We ran rev-vdW-DF2//r²SCAN+rVV10 on the etch step (*O)2GeF2 + HCl(g) → (*O)GeClF2 + *OH (HCl breaking the Ge-O back bond; once the site has reacted with 1 HF; Ge in place of the reacting Si atom) on α-cristobalite SiO2(101) surface with 4.9 single silanols/nm² (cell area 1.63 nm²) (remark: not checked against measurements) and found that its adsorption energy before reaction (negative if bound) is -0.39 eV and its reaction energy (from the separated reactants to the product) is -0.49 eV.
When the reaction SiCl2(g) + H* → SiHCl2* (insertion in a surface bond) at a surface Si atom on H-passivated Si(001)-(2×1) with +3.0% biaxial in-plane strain (2.51 nm² supercell) is calculated with r²SCAN+rVV10 (remark: not checked against measurements), the adsorption energy before reaction (negative if bound) is -0.70 eV and the reaction energy (from the separated reactants to the product) is -2.05 eV.